Task: estimate the HSE06-D3(BJ)//r2SCAN+rVV10 result for the reaction O-H* + TiBr4 → O-TiBr3* + HBr at a full inhibitor layer of (dimethylamino)trimethylsilane (bound by SiMe3(NMe2) + H* → SiC3H9* + C2H7N; 0.7 per nm²) on methyl-functionalized amorphous SiO2 (model of SiOCH) with 2.8 Si-CH3/nm² and 1.4 OH/nm² (slab cell with a surface area of 1.45 nm²) (remark: not checked against measurements; one patch of a glass that a learned potential made; the slab may have a lower form).
Answer: transition-state energy referenced to the reactants at infinite separation 0.36 eV, ΔE‡ (from the adsorbed state) 1.11 eV, increase in TS energy caused by the inhibitor, relative to the uninhibited surface, each at its best site 0.56 eV, reaction energy from the separated reactants to the adsorbed products -0.21 eV and ΔE, separated reactants → separated products 0.27 eV